amorphous Ga-Zn oxide (Ga:Zn = 2:1), Ga atom (bonded to 5 O; to 4 O without the defect; 2.72 Å from the defect) at interstitial H (charge -1; as a hydroxyl; nearest metals Ga at 2.5 Å, Zn at 2.6 Å, Ga at 2.7 Å, Zn at 2.7 Å and Zn at 2.9 Å) / LAK on r²SCAN geometries (remark: such values missed their lab check; a learned potential made the glass; metals trap two of the electrons; includes a lasting rearrangement of the glass) / ⁷¹Ga QCC (C_Q): -23.3 MHz
polar Pca2₁ phase of ZrO2 with 12.5 cat.% Sc and compensating vacancies on 3.12% of O sites, (001) film at -2% biaxial strain, one quasi-random Zr28Sc4O62 cell, uniform polarization reversal through the tetragonal structure / r²SCAN+rVV10 (remark: this method missed its lab check; the polar phase is strongly distorted; the path passes a structure below both polar states; real films switch at far lower fields) / E_c (intrinsic, max. path slope, forward): 8.5 MV/cm / intrinsic coercive field for backward switching, from the steepest slope of the energy path: 7.2 MV/cm